{"formula": "K2Pb(OH)6", "sg": "R-3", "case": "holes", "xc": "r2SCAN+SOC", "Seebeck coefficient at 600 K (doping 1e+18 per cm³) [μV/K]": 835, "Seebeck coefficient at 600 K (doping 1e+19 per cm³) [μV/K]": 637, "Seebeck coefficient at 600 K (doping 1e+20 per cm³) [μV/K]": 439, "Seebeck coefficient at 600 K (doping 1e+21 per cm³) [μV/K]": 240}
{"formula": "wurtzite-stannite Cu2MgSiSe4", "case": "electrons", "xc": "HSE06+SOC", "Seebeck coefficient at 600 K (doping 1e+18 per cm³) [μV/K]": -370, "Seebeck coefficient at 600 K (doping 1e+19 per cm³) [μV/K]": -185, "Seebeck coefficient at 600 K (doping 1e+20 per cm³) [μV/K]": -88}
{"formula": "Sr2CuInO3S", "sg": "P4/nmm", "case": "electrons", "xc": "r2SCAN+SOC", "Seebeck coefficient at 600 K (doping 1e+18 per cm³) [μV/K]": -416, "Seebeck coefficient at 600 K (doping 1e+19 per cm³) [μV/K]": -225, "Seebeck coefficient at 600 K (doping 1e+20 per cm³) [μV/K]": -75}
{"formula": "CdBeSe2", "sg": "Pna21", "case": "holes", "xc": "HSE06+SOC", "Seebeck coefficient at 600 K (doping 1e+18 per cm³) [μV/K]": 586, "Seebeck coefficient at 600 K (doping 1e+19 per cm³) [μV/K]": 390, "Seebeck coefficient at 600 K (doping 1e+20 per cm³) [μV/K]": 209, "Seebeck coefficient at 600 K (doping 1e+21 per cm³) [μV/K]": 71}
{"formula": "Sr3Ga2P4", "sg": "C2/c", "case": "holes", "xc": "r2SCAN+SOC", "Seebeck coefficient at 600 K (doping 1e+18 per cm³) [μV/K]": 504, "Seebeck coefficient at 600 K (doping 1e+19 per cm³) [μV/K]": 310, "Seebeck coefficient at 600 K (doping 1e+20 per cm³) [μV/K]": 140, "Seebeck coefficient at 600 K (doping 1e+21 per cm³) [μV/K]": 56}
{"formula": "stannite-type Cu2HgSiTe4", "case": "holes", "xc": "HSE06+SOC", "Seebeck coefficient at 600 K (doping 1e+18 per cm³) [μV/K]": 522, "Seebeck coefficient at 600 K (doping 1e+19 per cm³) [μV/K]": 331, "Seebeck coefficient at 600 K (doping 1e+20 per cm³) [μV/K]": 155, "Seebeck coefficient at 600 K (doping 1e+21 per cm³) [μV/K]": 63}
{"formula": "CsK2Sc(PO4)2", "sg": "P-3m1", "case": "electrons", "xc": "r2SCAN+SOC", "Seebeck coefficient at 600 K (doping 1e+18 per cm³) [μV/K]": -673, "Seebeck coefficient at 600 K (doping 1e+19 per cm³) [μV/K]": -475, "Seebeck coefficient at 600 K (doping 1e+20 per cm³) [μV/K]": -284, "Seebeck coefficient at 600 K (doping 1e+21 per cm³) [μV/K]": -139}
{"formula": "Ba3Ge2N2", "sg": "P21/m", "case": "holes", "xc": "HSE06+SOC", "Seebeck coefficient at 600 K (doping 1e+18 per cm³) [μV/K]": -10, "Seebeck coefficient at 600 K (doping 1e+19 per cm³) [μV/K]": -10, "Seebeck coefficient at 600 K (doping 1e+20 per cm³) [μV/K]": -10, "Seebeck coefficient at 600 K (doping 1e+21 per cm³) [μV/K]": -16}
{"formula": "Sr-hardystonite (Sr2ZnSi2O7)", "case": "holes", "xc": "HSE06+SOC", "Seebeck coefficient at 600 K (doping 1e+18 per cm³) [μV/K]": 698, "Seebeck coefficient at 600 K (doping 1e+19 per cm³) [μV/K]": 499, "Seebeck coefficient at 600 K (doping 1e+20 per cm³) [μV/K]": 303, "Seebeck coefficient at 600 K (doping 1e+21 per cm³) [μV/K]": 124}
{"formula": "La4Zr3O12", "sg": "P-1", "case": "holes", "xc": "HSE06+SOC", "Seebeck coefficient at 600 K (doping 1e+18 per cm³) [μV/K]": 808, "Seebeck coefficient at 600 K (doping 1e+19 per cm³) [μV/K]": 609, "Seebeck coefficient at 600 K (doping 1e+20 per cm³) [μV/K]": 411, "Seebeck coefficient at 600 K (doping 1e+21 per cm³) [μV/K]": 215}
{"formula": "rock salt BaSe", "sg": "Fm-3m", "case": "electrons", "xc": "HSE06+SOC", "Seebeck coefficient at 600 K (doping 1e+18 per cm³) [μV/K]": -584, "Seebeck coefficient at 600 K (doping 1e+19 per cm³) [μV/K]": -386, "Seebeck coefficient at 600 K (doping 1e+20 per cm³) [μV/K]": -197, "Seebeck coefficient at 600 K (doping 1e+21 per cm³) [μV/K]": -60}
{"formula": "PdSiSe3", "sg": "C2/m", "case": "electrons", "xc": "HSE06+SOC", "Seebeck coefficient at 600 K (doping 1e+18 per cm³) [μV/K]": -569, "Seebeck coefficient at 600 K (doping 1e+19 per cm³) [μV/K]": -372, "Seebeck coefficient at 600 K (doping 1e+20 per cm³) [μV/K]": -192, "Seebeck coefficient at 600 K (doping 1e+21 per cm³) [μV/K]": -77}
{"formula": "Nb2O5", "sg": "P21/m", "case": "electrons", "xc": "HSE06+SOC", "Seebeck coefficient at 600 K (doping 1e+18 per cm³) [μV/K]": -684, "Seebeck coefficient at 600 K (doping 1e+19 per cm³) [μV/K]": -486, "Seebeck coefficient at 600 K (doping 1e+20 per cm³) [μV/K]": -289, "Seebeck coefficient at 600 K (doping 1e+21 per cm³) [μV/K]": -106}
{"formula": "Ca3Ta4O12F2", "sg": "R-3m", "case": "electrons", "xc": "HSE06+SOC", "Seebeck coefficient at 600 K (doping 1e+18 per cm³) [μV/K]": -663, "Seebeck coefficient at 600 K (doping 1e+19 per cm³) [μV/K]": -466, "Seebeck coefficient at 600 K (doping 1e+20 per cm³) [μV/K]": -278, "Seebeck coefficient at 600 K (doping 1e+21 per cm³) [μV/K]": -120}
{"formula": "Cs2LiScCl6", "sg": "R-3m", "case": "electrons", "xc": "HSE06+SOC", "remark": "The electrons are so heavy that they may hop rather than move in bands, which the calculation assumes", "Seebeck coefficient at 600 K (doping 1e+18 per cm³) [μV/K]": -790, "Seebeck coefficient at 600 K (doping 1e+19 per cm³) [μV/K]": -591, "Seebeck coefficient at 600 K (doping 1e+20 per cm³) [μV/K]": -392, "Seebeck coefficient at 600 K (doping 1e+21 per cm³) [μV/K]": -192}
{"formula": "RbTlO2", "sg": "R-3m", "case": "holes", "xc": "HSE06+SOC", "Seebeck coefficient at 600 K (doping 1e+18 per cm³) [μV/K]": 851, "Seebeck coefficient at 600 K (doping 1e+19 per cm³) [μV/K]": 653, "Seebeck coefficient at 600 K (doping 1e+20 per cm³) [μV/K]": 455, "Seebeck coefficient at 600 K (doping 1e+21 per cm³) [μV/K]": 261}
{"formula": "clinopyroxene ZnSiO3", "case": "electrons", "xc": "r2SCAN+SOC", "Seebeck coefficient at 600 K (doping 1e+18 per cm³) [μV/K]": -474, "Seebeck coefficient at 600 K (doping 1e+19 per cm³) [μV/K]": -279, "Seebeck coefficient at 600 K (doping 1e+20 per cm³) [μV/K]": -110}
{"formula": "Li3NdSb2", "sg": "P-3m1", "case": "electrons", "xc": "r2SCAN+SOC", "remark": "The undoped crystal's own electrons and holes change the coefficient by 10 μV/K or more up to 10²⁰ per cm³ at 300 K, up to 10²⁰ at 600 K and up to 10²⁰ at 900 K, and the second set's often at heavier doping and lower temperature too. Those values hang on the overlap, and on giving electrons and holes the same relaxation time. r2SCAN can close a real gap. In the DFT code and without spin-orbit coupling, HSE06 gives these bands a gap of 0.07 eV", "Seebeck coefficient at 600 K (doping 1e+18 per cm³) [μV/K]": -37, "Seebeck coefficient at 600 K (doping 1e+19 per cm³) [μV/K]": -45, "Seebeck coefficient at 600 K (doping 1e+20 per cm³) [μV/K]": -92, "Seebeck coefficient at 600 K (doping 1e+21 per cm³) [μV/K]": -72}
{"formula": "Ag3In(AsO4)2", "sg": "C2/m", "case": "electrons", "xc": "HSE06+SOC", "Seebeck coefficient at 600 K (doping 1e+18 per cm³) [μV/K]": -435, "Seebeck coefficient at 600 K (doping 1e+19 per cm³) [μV/K]": -242, "Seebeck coefficient at 600 K (doping 1e+20 per cm³) [μV/K]": -86}
{"formula": "AuTe2I", "sg": "Pmma", "case": "electrons", "xc": "HSE06+SOC", "Seebeck coefficient at 600 K (doping 1e+18 per cm³) [μV/K]": 14, "Seebeck coefficient at 600 K (doping 1e+19 per cm³) [μV/K]": 11, "Seebeck coefficient at 600 K (doping 1e+20 per cm³) [μV/K]": -11, "Seebeck coefficient at 600 K (doping 1e+21 per cm³) [μV/K]": -64}
{"formula": "BaLa2ZnO5", "sg": "I4/mcm", "case": "holes", "xc": "HSE06+SOC", "Seebeck coefficient at 600 K (doping 1e+18 per cm³) [μV/K]": 666, "Seebeck coefficient at 600 K (doping 1e+19 per cm³) [μV/K]": 469, "Seebeck coefficient at 600 K (doping 1e+20 per cm³) [μV/K]": 281, "Seebeck coefficient at 600 K (doping 1e+21 per cm³) [μV/K]": 128}
{"formula": "RbBa4Sb3O", "sg": "I4/mcm", "case": "electrons", "xc": "HSE06+SOC", "Seebeck coefficient at 600 K (doping 1e+18 per cm³) [μV/K]": -740, "Seebeck coefficient at 600 K (doping 1e+19 per cm³) [μV/K]": -542, "Seebeck coefficient at 600 K (doping 1e+20 per cm³) [μV/K]": -342, "Seebeck coefficient at 600 K (doping 1e+21 per cm³) [μV/K]": -134}
{"formula": "triclinic RbNbO3", "case": "electrons", "xc": "r2SCAN+SOC", "remark": "The electrons are so heavy that they may hop rather than move in bands, which the calculation assumes", "Seebeck coefficient at 600 K (doping 1e+18 per cm³) [μV/K]": -760, "Seebeck coefficient at 600 K (doping 1e+19 per cm³) [μV/K]": -562, "Seebeck coefficient at 600 K (doping 1e+20 per cm³) [μV/K]": -364, "Seebeck coefficient at 600 K (doping 1e+21 per cm³) [μV/K]": -171}
{"formula": "ThSe3", "sg": "P21/m", "case": "electrons", "xc": "r2SCAN+SOC", "Seebeck coefficient at 600 K (doping 1e+18 per cm³) [μV/K]": -650, "Seebeck coefficient at 600 K (doping 1e+19 per cm³) [μV/K]": -452, "Seebeck coefficient at 600 K (doping 1e+20 per cm³) [μV/K]": -258, "Seebeck coefficient at 600 K (doping 1e+21 per cm³) [μV/K]": -93}